Computed values

compound, space group, case, method, remark, result
Fe2P-type palladium silicide, -, -, HSE06, -, mean density of states in a window of roughly ±0.2 eV centred on EF 0.157 states/eV per atom
HfNb2WN4, Pmm2, -, WC, -, mean density of states in a window of roughly ±0.2 eV centred on EF 0.222 states/eV per atom
LaNi2P2, I4/mmm, "ε_biax = +2% in the (001) plane, all other strains zero", LDA, -, mean density of states in a window of roughly ±0.2 eV centred on EF 0.374 states/eV per atom; strain energy Es 13.24 meV/atom; half-trace of the in-plane stress tensor (compression negative) 6.724 GPa
SrTiSb, I4/mmm, in the SrScSb lattice, revTPSS, -, mean density of states in a window of roughly ±0.2 eV centred on EF 0.755 states/eV per atom; spin polarization near the Fermi level 61.92 %; largest on-site spin moment 1.365 μB
3R-niobium disulfide, -, "(0001) biaxial strain, ε = -0.5%", LDA (VWN), -, mean density of states in a window of roughly ±0.2 eV centred on EF 0.921 states/eV per atom; average Fermi velocity 2.323 10⁵ m/s
BeMn3Se4, R3m, in the BeZn3Se4 lattice, GGA-PBEsol, -, mean density of states in a window of roughly ±0.2 eV centred on EF 0.504 states/eV per atom; spin polarization near the Fermi level -22.88 %; largest on-site spin moment 4.093 μB
CrTaF6, Fm-3m, -, GGA-PBEsol, doubtful: two programs disagree under PBEsol, mean density of states in a window of roughly ±0.2 eV centred on EF 1.131 states/eV per atom; spin polarization near the Fermi level -16.46 %
TaC (tantalum carbide), P-62m, in the TaN lattice, GGA-PBEsol, -, mean density of states in a window of roughly ±0.2 eV centred on EF 0.662 states/eV per atom